DFT results

* Cu2InAlO4 in P-3m1: PBE enthalpy of formation -1.48 eV per atom
* monoclinic MnFe<sub>2</sub> intermetallic in C2/m, No. 12: PBE (remark: doubtful: it includes the strain energy of another functional's geometry) enthalpy of formation 0.04 eV per atom
* ScSbSe<sub>2</sub>Te<sub>2</sub>, 2D sheet: PBE enthalpy of formation -0.56 eV per atom
* CuAu-I-type GaAs<sub>0.5</sub>Sb<sub>0.5</sub>: RPBE enthalpy of formation -0.26 eV per atom
* trigonal ZrNbWC<sub>3</sub> (zirconium niobium tungsten carbide) in P3m1, No. 156: PBEsol enthalpy of formation -0.52 eV per atom
* rhombohedral Y<sub>4</sub>IrCuZn<sub>2</sub> intermetallic in R-3m, No. 166: optB88-vdW (remark: doubtful: it includes the strain energy of another functional's geometry) enthalpy of formation -0.55 eV per atom
* hexagonal Mg<sub>2</sub>Zn intermetallic in P-62m, No. 189: BLYP (remark: doubtful: it includes the strain energy of another functional's geometry) enthalpy of formation -0.05 eV per atom
* orthorhombic Ga<sub>2</sub>AlAs<sub>3</sub> (gallium aluminum arsenide) in C222<sub>1</sub>, No. 20: PBE+D3(BJ) enthalpy of formation -0.35 eV per atom
* rhombohedral ordered HgSe<sub>0.5</sub>Te<sub>0.5</sub> in R3m, No. 160: PET-OMat-S+D3(BJ) (machine-learned potential) enthalpy of formation -0.11 eV per atom
* orthorhombic AlSi<sub>2</sub>S<sub>6</sub> in C222, No. 21: PBEsol enthalpy of formation -0.40 eV per atom
* ilmenite TiFeO<sub>3</sub> in R-3, No. 148: PBEsol enthalpy of formation -2.30 eV per atom [measured: formation enthalpy -1233.3 kJ/mol (ilmenite, 298 K)]
* monoclinic Na<sub>4</sub>PbO<sub>3</sub> (sodium lead oxide) in Cc, No. 9: WC (remark: doubtful: it includes the strain energy of another functional's geometry) enthalpy of formation -1.26 eV per atom
* Ag2SnBr6 in Fm-3m: PBEsol enthalpy of formation -0.32 eV per atom
* NaBaTiBiO₆ in F-43m, No. 216: r2SCAN (remark: doubtful: it includes the strain energy of another functional's geometry) enthalpy of formation -2.30 eV per atom
* trigonal Hf<sub>2</sub>TiSe<sub>6</sub> (hafnium titanium selenide) in P-3m1, No. 164: LDA (remark: doubtful: it includes the strain energy of another functional's geometry) enthalpy of formation -1.25 eV per atom
* In2Si2O7 in C2/m: LDA enthalpy of formation -2.55 eV per atom
* tetragonal GaZn intermetallic in P4/mmm, No. 123: PET-MAD-S 1.6 (machine-learned potential) enthalpy of formation 0.11 eV per atom
* tetragonal FePd<sub>2</sub>PtNi<sub>4</sub> intermetallic in P4mm, No. 99: MACE-MPA-0 (machine-learned potential) enthalpy of formation -0.05 eV per atom
* trigonal ordered In<sub>0.5</sub>Ga<sub>0.5</sub>As in P3m1, No. 156: PET-OMat-S (machine-learned potential) enthalpy of formation -0.25 eV per atom
* GeScSbSe4 in I-4m2: PBE (remark: doubtful: it includes the strain energy of another functional's geometry) enthalpy of formation -0.63 eV per atom
* trigonal RbCsGeF<sub>6</sub> in P3m1, No. 156: WC (remark: doubtful: it includes the strain energy of another functional's geometry) enthalpy of formation -2.76 eV per atom
* IrCu3 in R-3m: LDA (remark: doubtful: it includes the strain energy of another functional's geometry) enthalpy of formation 0.13 eV per atom
* monoclinic Hf<sub>3</sub>Nb<sub>3</sub>C<sub>2</sub>N<sub>4</sub> in C2/m, No. 12, C2/m order with 50% unlike pairs: PBEsol enthalpy of formation -1.39 eV per atom
* triclinic Al<sub>5</sub>InWO<sub>12</sub> (aluminum indium tungsten oxide) in P1, No. 1: PBEsol (remark: doubtful: it includes the strain energy of another functional's geometry) enthalpy of formation -2.57 eV per atom
* β-SnSe: PET-OMat-S (machine-learned potential) (remark: doubtful: it includes the strain energy of another functional's geometry) enthalpy of formation -0.43 eV per atom [measured: formation enthalpy -94.5 kJ/mol, or -0.49 eV/atom (β, 298 K)]
* trigonal InGa<sub>2</sub>P<sub>2</sub>Sb in P3m1, No. 156: PBE enthalpy of formation -0.15 eV per atom
* monoclinic WMo<sub>2</sub>N<sub>3</sub> (tungsten molybdenum nitride) in C2/m, No. 12: PBEsol enthalpy of formation -0.53 eV per atom
* SrPbAsI in Pmm2: PBE+D3 enthalpy of formation -0.73 eV per atom
* fluorite-type PtSn<sub>2</sub> in Fm-3m, No. 225: PBE enthalpy of formation -0.44 eV per atom
* Si5C3Ge2 in P3m1: SevenNet-l3i5 (machine-learned potential) enthalpy of formation 0.08 eV per atom
* orthorhombic Na<sub>3</sub>Cl<sub>2</sub>Br in Immm, No. 71: SCAN (remark: doubtful: it includes the strain energy of another functional's geometry) enthalpy of formation -2.03 eV per atom
* tetragonal SiPb in I-4m2, No. 119: PBEsol enthalpy of formation 0.49 eV per atom